harmonic phonons (r2SCAN+rVV10, with PBE+U's Born charges) predicts that cubic EuCl2 has a r2SCAN frequency of the lowest optical mode at Γ (negative values denote imaginary frequencies) of 130 cm-1, a highest optical phonon frequency at the Gamma point calculated with r2SCAN without LO/TO splitting of 196 cm-1, a minimum r2SCAN phonon frequency at cell-doubling zone-boundary points (negative if imaginary) of 53 cm-1, a r2SCAN most negative phonon frequency (0 if no imaginary modes) of 0 cm-1, a maximum phonon frequency (r2SCAN) of 219 cm-1 and a mean vibrational frequency from the r²SCAN functional of 132 cm-1.
r2SCAN+rVV10, harmonic gives orthorhombic Ca4SeS3 (Cmmm) a r2SCAN frequency of the lowest optical mode at Γ (negative values denote imaginary frequencies) of 110 cm-1, a highest optical phonon frequency at the Gamma point calculated with r2SCAN without LO/TO splitting of 283 cm-1, a minimum r2SCAN phonon frequency at cell-doubling zone-boundary points (negative if imaginary) of 77 cm-1, a r2SCAN most negative phonon frequency (0 if no imaginary modes) of 0 cm-1, a maximum phonon frequency (r2SCAN) of 337 cm-1 and a mean vibrational frequency from the r²SCAN functional of 191 cm-1.
r2SCAN, harmonic predicts that tetragonal BiCdWO4(AsO4) (I-4) has a r2SCAN frequency of the lowest optical mode at Γ (negative values denote imaginary frequencies) of 63 cm-1, a highest optical phonon frequency at the Gamma point calculated with r2SCAN without LO/TO splitting of 902 cm-1, a minimum r2SCAN phonon frequency at cell-doubling zone-boundary points (negative if imaginary) of -59 cm-1, a r2SCAN most negative phonon frequency (0 if no imaginary modes) of -59 cm-1 and a maximum phonon frequency (r2SCAN) of 903 cm-1.
r2SCAN+rVV10, harmonic gives B9O13Cl (P21) a r2SCAN frequency of the lowest optical mode at Γ (negative values denote imaginary frequencies) of 43 cm-1, a highest optical phonon frequency at the Gamma point calculated with r2SCAN without LO/TO splitting of 1537 cm-1, a minimum r2SCAN phonon frequency at cell-doubling zone-boundary points (negative if imaginary) of 12 cm-1, a r2SCAN most negative phonon frequency (0 if no imaginary modes) of 0 cm-1, a maximum phonon frequency (r2SCAN) of 1544 cm-1 and a mean vibrational frequency from the r²SCAN functional of 702 cm-1.
r2SCAN+rVV10, harmonic predicts that RbBi2F7 (C2/m) has a r2SCAN frequency of the lowest optical mode at Γ (negative values denote imaginary frequencies) of 40 cm-1, a highest optical phonon frequency at the Gamma point calculated with r2SCAN without LO/TO splitting of 478 cm-1, a minimum r2SCAN phonon frequency at cell-doubling zone-boundary points (negative if imaginary) of -61 cm-1, a r2SCAN most negative phonon frequency (0 if no imaginary modes) of -61 cm-1 and a maximum phonon frequency (r2SCAN) of 488 cm-1.
r2SCAN+rVV10, harmonic predicts that K2NaSb (P42/mmc) has a r2SCAN frequency of the lowest optical mode at Γ (negative values denote imaginary frequencies) of 36 cm-1, a highest optical phonon frequency at the Gamma point calculated with r2SCAN without LO/TO splitting of 159 cm-1, a minimum r2SCAN phonon frequency at cell-doubling zone-boundary points (negative if imaginary) of 11 cm-1, a r2SCAN most negative phonon frequency (0 if no imaginary modes) of 0 cm-1, a maximum phonon frequency (r2SCAN) of 167 cm-1 and a mean vibrational frequency from the r²SCAN functional of 97 cm-1.
r2SCAN+rVV10, harmonic gives rhombohedral BiHfTaS6 (R3) a r2SCAN frequency of the lowest optical mode at Γ (negative values denote imaginary frequencies) of 29 cm-1, a highest optical phonon frequency at the Gamma point calculated with r2SCAN without LO/TO splitting of 361 cm-1, a minimum r2SCAN phonon frequency at cell-doubling zone-boundary points (negative if imaginary) of 24 cm-1, a r2SCAN most negative phonon frequency (0 if no imaginary modes) of 0 cm-1, a maximum phonon frequency (r2SCAN) of 362 cm-1 and a mean vibrational frequency from the r²SCAN functional of 197 cm-1.
r2SCAN, harmonic gives tetragonal NaInF4 (I4_1/amd) a r2SCAN frequency of the lowest optical mode at Γ (negative values denote imaginary frequencies) of 12 cm-1, a highest optical phonon frequency at the Gamma point calculated with r2SCAN without LO/TO splitting of 481 cm-1, a minimum r2SCAN phonon frequency at cell-doubling zone-boundary points (negative if imaginary) of 59 cm-1, a r2SCAN most negative phonon frequency (0 if no imaginary modes) of 0 cm-1, a maximum phonon frequency (r2SCAN) of 481 cm-1 and a mean vibrational frequency from the r²SCAN functional of 261 cm-1.